Calculated properties

| formula | space group | functional | remark | total-energy difference E − E(ordered P42/mnm) [meV/atom] |
|---|---|---|---|---|
| Ru2VO6 | Cmmm | rMS-RPBEl | doubtful: it includes the strain energy of another functional's geometry | -4.354 |